Calculated properties

ScNbGa2 in P4/mmm by PBEsol => E_f -0.44 eV/atom
BeCdNCl in P3m1, #156, under an applied pressure of 20 GPa by PBEsol => minimum optical phonon frequency ω_min at the Γ point (imaginary modes negative) 64.90 1/cm